DFT results

r²SCAN predicts that ThPdAl [No. 189] has an average volume per atom of 21 Å³ per atom.
HSEsol gives Mg8Sn7BAs16 [No. 82] a total magnetic moment per atom of 0.0 Bohr magnetons per atom.
TASK predicts that Mg3Hg2Se5 [I-4m2] has a computed difference between the minimum direct gap and the fundamental gap with the TASK functional of 0.00 eV.
r²SCAN gives CaGa2Al2 [No. 139] a computed bandgap of 0.0 eV.
r2SCAN+U gives W17O47 [No. 10] a ρ_calc of 7.42 g/cm^3, an E_compound − E_competing phases of -10 meV/atom and an electronic density of states at the Fermi level N(EF) of 0.06 per eV per atom.
the study of a defect (r2SCAN, along one configuration coordinate) predicts that Na on the Cd site (Na_Cd) in Cd5OS4 [No. 119] has a defect emission linewidth (FWHM) at T = 300 K of 0.39 eV and a total Huang-Rhys (HR) factor of the defect centre of 20.1.
r2SCAN+U gives Lu7InW8O32 [No. 5] a total magnetic moment per atom of 0.0 Bohr magnetons per atom.
r2SCAN+D4 gives TaMoS4 [No. 6] a B0 of 52 GPa.
r2SCAN+rVV10 gives the (11-1) facet of K3BP2 [No. 15] an ionization energy of 3.2 eV.
r2SCAN+rVV10 gives C6O10N10F2 [P21/c] a computed bandgap of 2.5 eV.
r²SCAN predicts that Cu2ZnIn2S5 [No. 8] has an average volume per atom of 21 Å³ per atom.
r²SCAN gives the (11-21) facet of Zr3Cu4Si2 [No. 189] (remark: on the Cu side of (11−21), next to Zr) an energy barrier for H2 dissociation from the molecularly adsorbed state (r²SCAN) of 0.05 eV and an ETS for H2 dissociation in r2SCAN of -0.41 eV.
BEEF-vdW, on RPBE's structures gives the (110) facet of Fe7Ni [No. 229] a ΔE_ads of O* (DFT, BEEF-vdW) of -0.86 eV.
r²SCAN gives the (114) facet of Hf3Rh4Si4 [No. 71] a work function φ of 4.2 eV.
r²SCAN predicts that Fe2Ga5 [No. 127] has a total magnetic moment per atom of 0.0 Bohr magnetons per atom.
HSE06+D3 predicts that ZnSnC8O8N12H20Cl4 [No. 2] has an average volume per atom of 11 Å³ per atom.
r2SCAN with the RPA's correction predicts that a neutral Pd vacancy defect (Vac_Pd) in C11b HfPd2 has a RPA-corrected E_vac (most electronegative element) of 2.28 eV.
RPBE gives the (210) facet of Co2FeAl [No. 225] an E_surf of 2.4 J/m^2.
GW (G0W0 from r2SCAN) gives Ca15SnGe16O48 [No. 8] (start: r²SCAN) a computed bandgap of 2.8 eV.
r2SCAN+rVV10 predicts that ZrPtAl [P-62m] has a ΔEf of -1.1 eV/atom.
r²SCAN predicts that the (001) surface of Mg2MnPd6 [P42/mnm] has an E_surf of 1.5 J/m^2.
r²SCAN gives the (10-12) facet of HfVN2 [No. 194] an ionization energy of 4.1 eV.
r²SCAN gives La2Zn7Ga [No. 115] a total magnetic moment per atom of 0.0 Bohr magnetons per atom.
r²SCAN gives Ba2Hf7O16 [No. 148] an ε_elec from r2SCAN of 4.36.
r²SCAN gives Cu16Fe8Si7PSe32 [No. 5] (remark: the magnetic order is undecided) a maximum atomic magnetic moment μ_max of 3.28 μB, a Js of 0.00 T and an E(lowest non-FM order) − E(FM) of -10 meV per magnetic atom.
r²SCAN predicts that the (121) surface of CaCo3Si2 [Imma] has an E_surf of 2.0 J/m^2.
r²SCAN gives Ca3Al2O6 [No. 148] a B0 of 113 GPa.
r2SCAN+rVV10 predicts that the (100) facet of rock-salt MgS has a semi-local DFT electron affinity (EA) of 2.19 eV and an ionization energy (IE) calculated with a semilocal XC functional of 5.65 eV.
r²SCAN predicts that the (100) facet of MnFe [No. 51] has a work function φ of 4.4 eV.
a fit to the RPA's screening (on r2SCAN's bands) predicts that CsV3O8 [No. 11] has an inverse screening length of 1.32 Å⁻¹.
r²SCAN gives Sr2Zn2Al [No. 71] a ρ_calc of 4.18 g/cm^3, an E_compound − E_competing phases of -6 meV/atom, a cohesion energy of 2.28 eV/atom and an electronic density of states at the Fermi level N(EF) of 0.59 per eV per atom.
r²SCAN gives the (310) facet of La3ZnN [No. 221] a work function φ of 2.6 eV.